Q: What does DFT (r2SCAN) give for IrO8Ru3 [R-3]?
A: The energy of mixing from RuO2 and IrO2 in the Pa-3 structure is -12.59 meV/atom.